First-principles data

1. hexagonal wurtzite GaN, coherently strained (0001) film, +1% biaxial, one polarization domain: r²SCAN+rVV10 (remark: not checked against measurements) effective piezoelectric coefficient d33,f of a clamped film along the film normal 2.36 pm/V
2. Ti-substituted Pca2₁ Hf0.5Zr0.5O2, 6.25% of cation sites, single-domain (001) epitaxial film at -2% in-plane biaxial strain, single Hf15Zr15Ti2O64 SQS, 1 ∥ long axis, 3 ∥ polarization defined relative to the fluorite phase: GGA-PBEsol (remark: not checked against measurements) effective piezoelectric coefficient d33,f of a clamped film along the film normal -1.94 pm/V
3. Ge-substituted Pca2₁ Hf0.5Zr0.5O2, 6.25% of cation sites, single-domain (001) epitaxial film at -1% in-plane biaxial strain, single Hf15Zr15Ge2O64 SQS, 1 ∥ long axis, 3 ∥ polarization defined relative to the fluorite phase: r²SCAN+rVV10 (remark: not checked against measurements) effective piezoelectric coefficient d33,f of a clamped film along the film normal -3.62 pm/V
4. La- and Ta-codoped o-HfO2 (Pca2₁), La at 6.25% and Ta at 6.25% of the cation sublattice, single-domain (001) epitaxial film at +2% in-plane biaxial strain, single Hf28La2Ta2O64 SQS, 1 ∥ long axis, 3 ∥ polarization defined relative to the fluorite phase: r²SCAN+rVV10 (remark: not checked against measurements) effective piezoelectric coefficient d33,f of a clamped film along the film normal -6.97 pm/V
5. HfO2 (polar orthorhombic Pca2₁) doped with Al on 6.25% of the cation sublattice and charge-balanced by vacancies on 1.56% of O sites, single-domain (111) epitaxial film at -1% in-plane biaxial strain, single Hf30Al2O63 SQS, 1 ∥ long axis, 3 ∥ polarization defined relative to the fluorite phase: r²SCAN (remark: not checked against measurements) effective piezoelectric coefficient d33,f of a clamped film along the film normal -5.36 pm/V
6. polar orthorhombic (Pca21) ZrO2 with Mg on 6.25% of the cation sites and compensating vacancies on 3.12% of the O sites, (001) film at 0% biaxial strain, one quasi-random Zr30Mg2O62 cell, single domain, axis 1 the long one and 3 along the polarization as counted from fluorite: GGA-PBEsol (remark: not checked against measurements) effective piezoelectric coefficient d33,f of a clamped film along the film normal -0.52 pm/V
7. HfO2 (polar orthorhombic Pca2₁) doped with Gd on 12.5% of the cation sublattice and charge-balanced by vacancies on 3.12% of O sites, single-domain (001) epitaxial film at 0% in-plane biaxial strain, single Hf28Gd4O62 SQS, 1 ∥ long axis, 3 ∥ polarization defined relative to the fluorite phase: GGA-PBEsol (remark: not checked against measurements) effective piezoelectric coefficient d33,f of a clamped film along the film normal -1.87 pm/V
8. Ca and Ta co-doped wurtzite GaN (33.3% and 16.7% of cation sites, respectively), 0 GPa, Ga24Ca16Ta8N48 quasirandom supercell, single configuration, one polar domain: r²SCAN (remark: the same calculation in r2SCAN+rVV10 missed its lab check; functionals disagree widely) film piezoelectric modulus d33,f under substrate clamping, along c 7.35 pm/V
9. polar orthorhombic Hf0.5Zr0.5O2 (space group Pca2₁), single-domain (001) epitaxial film at +1% in-plane biaxial strain, single Hf16Zr16O64 SQS, 1 ∥ long axis, 3 ∥ polarization defined relative to the fluorite phase: GGA-PBEsol (remark: not checked against measurements) effective piezoelectric coefficient d33,f of a clamped film along the film normal -4.87 pm/V
10. Ga- and Ta-codoped o-HfO2 (Pca2₁), Ga at 12.5% and Ta at 12.5% of the cation sublattice, zero stress, single Hf24Ga4Ta4O64 SQS, single domain, axis 1 ∥ long axis, axis 3 ∥ P (fluorite reference): GGA-PBEsol (remark: not checked against measurements; functionals disagree widely) film piezoelectric modulus d33,f under substrate clamping, along c -4.63 pm/V
11. Hf0.5Zr0.5O2 (polar orthorhombic Pca2₁) doped with Zn on 3.12% of the cation sublattice and charge-balanced by vacancies on 1.56% of O sites, single-domain (001) epitaxial film at +2% in-plane biaxial strain, single Zr16Hf15ZnO63 SQS, 1 ∥ long axis, 3 ∥ polarization defined relative to the fluorite phase: GGA-PBEsol (remark: not checked against measurements) effective piezoelectric coefficient d33,f of a clamped film along the film normal -5.59 pm/V
12. yttrium-doped wurtzite AlN (16.7% of cation sites), (0001) film, -2% biaxial strain, one Al40Y8N48 SQS, single-domain: r²SCAN+rVV10 (remark: this method missed its lab check) effective piezoelectric coefficient d33,f of a clamped film along the film normal 4.15 pm/V
13. polar orthorhombic ZrO2 (space group Pca2₁), (101) film, equibiaxial strain +3%, single domain, long axis labelled 1, polarization axis labelled 3 with its sense taken from the fluorite parent: r²SCAN (remark: not checked against measurements; functionals disagree widely) effective piezoelectric coefficient d33,f of a clamped film along the film normal -1.74 pm/V
14. Mg and Si co-doped wurtzite AlN (8.33% and 8.33% of cation sites, respectively), (0001) film, +1% biaxial strain, one Al40Mg4Si4N48 SQS, single-domain: r²SCAN (remark: the same calculation in r2SCAN+rVV10 missed its lab check) effective piezoelectric coefficient d33,f of a clamped film along the film normal 4.88 pm/V
15. ZrO2 (polar orthorhombic Pca2₁) doped with Be on 3.12% of the cation sublattice and charge-balanced by vacancies on 1.56% of O sites, single-domain (001) epitaxial film at +2% in-plane biaxial strain, single Zr31BeO63 SQS, 1 ∥ long axis, 3 ∥ polarization defined relative to the fluorite phase: r²SCAN+rVV10 (remark: not checked against measurements) effective piezoelectric coefficient d33,f of a clamped film along the film normal -16.16 pm/V
16. Hf0.5Zr0.5O2 (polar orthorhombic Pca2₁) doped with Sr on 6.25% of the cation sublattice and charge-balanced by vacancies on 3.12% of O sites, single-domain (111) epitaxial film at -2% in-plane biaxial strain, single Hf15Zr15Sr2O62 SQS, 1 ∥ long axis, 3 ∥ polarization defined relative to the fluorite phase: r²SCAN+rVV10 (remark: not checked against measurements) effective piezoelectric coefficient d33,f of a clamped film along the film normal -6.31 pm/V